compound  space group  system  theory  ρ_calc [g/cm^3]  E_coh per atom [eV/atom]  density of states at the Fermi level [per eV per atom]
MgAuAl  I4mm  NM calculation  r2SCAN meta-GGA  7.96  3.24  0.194